{"compound": "LiCu₃Sn₂", "space_group": "P3̄m1", "method": "revTPSS", "DOS within ~0.4 eV of EF [states/eV per atom]": 0.373}